{"formula": "Bi4CdO8", "sg": "P-1", "xc": "DFT (r2SCAN)", "electronic contribution to the dielectric constant from r2SCAN": 5.52}
{"formula": "LaCoGe2", "sg": "Cmcm", "case": "(131) surface", "xc": "RPBE", "N adsorption energy (RPBE) [eV]": -0.23}
{"formula": "clinopyroxene CaZnGe2O6", "sg": "C2/c", "xc": "G0W0 with the Bethe-Salpeter equation (from r2SCAN)", "remark": "estimated for the indirect exciton, with the direct one at 5.11 eV", "computed G0W0+BSE optical gap [eV]": 4.93}
{"formula": "BaPdS2", "sg": "Cmcm", "case": "neutral V_Pd, Pd-rich regime", "xc": "r2SCAN+rVV10", "ΔEf [eV]": 1.47}
{"formula": "Li2FeSiO4", "sg": "Pmn21", "xc": "r2SCAN+U", "density [g/cc]": 3.27, "decomposition energy (negative if stable) [meV/atom]": -24}
{"formula": "tantalum trisulfide", "sg": "C2/m", "xc": "DFT (r2SCAN)", "total magnetic moment per atom [μ_B/atom]": 0.00}
{"formula": "LiZr4N5", "sg": "I4/m", "xc": "DFT (r2SCAN)", "total magnetic moment per atom [μ_B/atom]": 0.00}
{"formula": "magnesium niobate(110)", "sg": "P4_2/mnm", "xc": "DFT (r2SCAN)", "surface energy per unit area [J/m²]": 1.03}
{"formula": "chromium diphosphide", "sg": "C2/m", "xc": "DFT (r2SCAN)", "mean atomic volume [Å^3/atom]": 12.5}
{"formula": "Mg17Zn9NiO27(10-14)", "sg": "R3m", "xc": "DFT (r2SCAN)", "surface energy per unit area [J/m²]": 1.76}
{"formula": "Ti5Ir3(104)", "sg": "P4/mmm", "xc": "DFT (r2SCAN)", "surface energy per unit area [J/m²]": 2.14}
{"formula": "Sr3NiRhO6", "sg": "R-3c", "xc": "DFT (r2SCAN)", "remark": "the magnetic order is undecided", "total magnetic moment per atom [μ_B/atom]": 0.09}